DFT results

reaction Sc(CH3NC(CH3)NCH2)(Me-amd)2* → Sc(Me-amd)2* + CH3NC(CH3)NCH2* on Al/Sc-terminated Al3Sc(111), Me-amd: N,N'-dimethylacetamidinate by r2SCAN+rVV10//rev-vdW-DF2 (remark: this method puts whole depositions too far uphill) => ΔE of reaction with adsorbates at infinite separation -0.32 eV
silicon-rich hydrogenated amorphous silicon nitride (SiN:H) with 13% H (modelled as Si52N56H16), reaction Si-Si + H2O → Si-OH + H-Si of one molecule with one Si-Si bond, at one 2.34 Å bond picked as typical, with the attacked Si bonded to 3 N and 1 Si, and the leaving Si to 2 N and 2 Si at angles of 98°, 118° and 121° to the bond by PBE0-D3(BJ) on r2SCAN+rVV10 geometries (remark: the same calculation in r2SCAN+rVV10 missed its lab check on reaction energies; the glass is a bond-switching model) => ΔE_rxn (vs. free molecule + empty glass, negative = favourable) 0.13 eV
2×1-reconstructed Si(001) with unrebonded SB steps, otherwise H-terminated, reaction SiH2CH3* + H* → SiH2* + CH4(g) (elimination from an adsorbed fragment; the group's CH3 leaves with the other site's H) at two neighbouring atoms of a step's edge (Si-SiH2CH3 and Si-H), 4.73 nm² cell by r2SCAN+rVV10 (remark: not checked against measurements) => best-site reaction energy, products separated 0.94 eV
CH2OH(ads) → CHOH(ads) + H(ads) on the Rh(211) surface by RPBE//rev-vdW-DF2 (remark: not checked against measurements) => ΔE of reaction with adsorbates at infinite separation -0.38 eV
reaction BH3* + Cl* → BH2* + HCl* on the Ru(0001) surface by r2SCAN+rVV10//rev-vdW-DF2 (remark: not checked against measurements) => ΔE of reaction with adsorbates at infinite separation 2.24 eV
otherwise bare Si(001)-2×1 with a single-atomic-layer Ge termination, reaction SiH2Cl* → SiHCl* + H* (decomposition of an adsorbed fragment; the group's H moves to a surface Ge atom that is three or more bonds from its site, and its Si atom bonds to a surface Ge atom that is three or more bonds from its site) at the two atoms of one dimer (Ge-SiH2Cl and Ge-Cl), 2.36 nm² cell by HSE06-D3(BJ)//r2SCAN+rVV10 (remark: not checked against measurements; a state with two lone dangling bonds may have a lower, spin-polarized form; other bonds change too) => reaction energy 1.35 eV
the reaction Al(CH3CH(CH2)CH3)3* + Co(tmeda)Cl2* → Al(CH3CH(CH2)CH3)3Cl* + Co(tmeda)Cl* on Al/Co-terminated CoAl(110), tmeda: tetramethylethylenediamine by RPBE//rev-vdW-DF2 (remark: this method puts whole depositions too far uphill; may include the slab's own magnetism) => ΔE of reaction with adsorbates at infinite separation -0.52 eV
amorphous SiO2 functionalized with Si-CH3 at 4.1 groups per nm², etch step (*O)2Si(CH3)2 + HF(g) + NH3(g) → (*O)2SiF(CH3) + CH4(g) + NH3(g) (HF replacing CH3, with NH3 as the proton's relay), at the Si that starts bonded to O at 1.64, O at 1.65, C at 1.84 and C at 1.85 Å, whose 1.84 Å bond breaks, 1.45 nm² cell by HSE06-D3(BJ)//r2SCAN+rVV10 with a CCSD(T) cluster correction (remark: not checked against measurements; may include the release of crowding strain; one patch of a glass that a learned potential made; one site of one small amorphous model) => E(separated products) − E(separated reactants) -1.94 eV, reaction energy from separated reactants to adsorbed products -2.35 eV
reaction tmeda* → CH3N(CH2)CH2CH2N(CH3)CH3* + H* on Ni/Si-terminated NiSi(111), tmeda: tetramethylethylenediamine by optB88-vdW//rev-vdW-DF2 (remark: not checked against measurements) => ΔE of reaction with adsorbates at infinite separation -0.36 eV
reaction Ti(CH2)* → Ti* + CH2* on Si-terminated C54-TiSi2(111) by rev-vdW-DF2 (remark: this method puts whole depositions too far uphill) => ΔE of reaction with adsorbates at infinite separation 0.24 eV
reaction Ir(CH2CHCH2)(CO)3* + O* → Ir(CO)3* + CH2CH(CH2)O* on the Ir(211) surface by rev-vdW-DF2 (remark: this method puts whole depositions too far uphill) => ΔE of reaction with adsorbates at infinite separation -1.02 eV
amorphous SiN:H containing 20 at.% hydrogen (modeled as Si44N62H26), reaction Si-N + CH3OH → Si-OCH3 + H-N of one molecule with one Si-N bond, at one 1.76 Å bond picked as typical, with the attacked Si bonded to 4 N, and the leaving N to 3 Si at angles of 120° and 122° to the bond by r2SCAN on r2SCAN+rVV10 geometries (remark: the same calculation in r2SCAN+rVV10 missed its lab check on reaction energies; the glass is a bond-switching model; the attacked bond doesn't fully break; includes a lasting rearrangement of the glass) => ΔE_rxn (vs. free molecule + empty glass, negative = favourable) 2.78 eV
β-Si3N4(0001) slab capped with 6.0 NH2/nm² and 6.0 NH/nm², etch step (*N)2(*NH)Si(SH) + HF(g) + H2O(g) → (*N)2(*NH)SiF + H2O(g) + H2S(g) (HF replacing SH, with H2O as the proton's relay), 1.50 nm² cell by rev-vdW-DF2//r2SCAN+rVV10 (remark: not checked against measurements) => E(separated products) − E(separated reactants) -0.83 eV, reaction energy from separated reactants to adsorbed products -1.40 eV, ΔE_des for removal of both gas-phase products 0.58 eV
the reaction SiCl* + H* → HCl* + Si* on Cu(111) by optB88-vdW//rev-vdW-DF2 (remark: not checked against measurements) => ΔE of reaction with adsorbates at infinite separation 1.33 eV
bare W(110), reaction [C2H6N]* + HfCpCl3 → Cl* + [C2H6N]Hf(C5H5)Cl2 (HfCpCl3 = trichloro(cyclopentadienyl)hafnium) at a full inhibitor layer of bis(dimethylamino)dimethylsilane (bound by SiMe2(NMe2)2 → SiC4H12N* + C2H6N*; 1.3 per nm²), 1.48 nm² cell by r2SCAN+rVV10 (remark: not checked against measurements; the separated products may be too high) => ΔE, separated reactants → separated products -0.12 eV
the reaction MoI2* → MoI* + I* on Mo(110) precovered with 10.7 N per nm², 1.12 nm² cell by optB88-vdW//rev-vdW-DF2 (remark: this method puts whole depositions too far uphill; the surface itself rearranges; the layer rearranges into a lower form than its reference; the layer has a lower arrangement that the search missed) => ΔE of reaction with adsorbates at infinite separation -0.08 eV
Si30C10O55H30 supercell representing OSG (SiCOH) with 1 terminal methyl per 3 Si, reaction Si-CH3 + HCl → Si-Cl + CH4 of one molecule with one Si-CH3 bond, at one 1.83 Å bond picked as typical, with the attacked Si bonded to 3 O and 1 C, and the leaving C to 3 H and 1 Si at angles of 110°, 110° and 112° to the bond by r2SCAN+rVV10 (remark: this method missed its lab check on reaction energies; the glass is a bond-switching model) => energy of reaction (referenced to the free gas and pristine glass, with the byproduct desorbed to the gas phase, negative when favorable) -0.99 eV
reaction cyclo[CH(SiCl3)CHCHCHCH]* → (Cp)* + SiCl3* on Si-terminated NbSi2(10-12) by r2SCAN+rVV10//rev-vdW-DF2 (remark: not checked against measurements) => ΔE of reaction with adsorbates at infinite separation -0.10 eV
PH3* dissociation to PH2* + H* on Si-terminated IrSi(011) (cell axes ordered b < a < c) by r2SCAN+rVV10//rev-vdW-DF2 (remark: not checked against measurements) => ΔE of reaction with adsorbates at infinite separation -0.74 eV
reaction Ni(tmeda)Cl2* → NiCl2* + tmeda* on Al/Ni-terminated NiAl(110), tmeda: tetramethylethylenediamine by RPBE//rev-vdW-DF2 (remark: this method puts whole depositions too far uphill; may be bound too weakly, as this method favours another spin) => ΔE of reaction with adsorbates at infinite separation -0.49 eV
reaction Al(acac)(CH3)2* → Al(acac)(CH3)* + CH3* on Al-terminated θ-CuAl2(001), acac: acetylacetonate by RPBE//rev-vdW-DF2 (remark: this method puts whole depositions too far uphill) => ΔE of reaction with adsorbates at infinite separation -0.32 eV
4H-polytype SiC, (000-1) surface with bilayer steps, remaining dangling bonds terminated by H, reaction SiH2Cl* + H* → SiH2* + HCl(g) (elimination from an adsorbed fragment; the group's Cl leaves with the other site's H, and its Si atom bonds to that site) at an atom of a step's edge and the lower terrace's nearest (Si-SiH2Cl and C-H), 2.62 nm² cell by ωB97M-V//r2SCAN+rVV10 (remark: not checked against measurements) => ΔE to the non-interacting products (reaction energy) 1.78 eV, surface reaction energy excluding product desorption 1.51 eV, desorption energy of the gaseous product 0.27 eV
Rh(CH2CHCH2)(CH2CHCH)* decomposition to Rh(CH2CHCH2)* + CH2CHCH* on an Si-terminated MnP-type RhSi(011) slab with axes labelled so that b < a < c by RPBE//rev-vdW-DF2 (remark: this method puts whole depositions too far uphill) => ΔE of reaction with adsorbates at infinite separation -0.56 eV
decomposition of surface-bound SiCl2 to SiCl* and Cl* on Ru/Si-terminated CsCl-type RuSi (110) by RPBE//rev-vdW-DF2 (remark: not checked against measurements) => ΔE of reaction with adsorbates at infinite separation 0.52 eV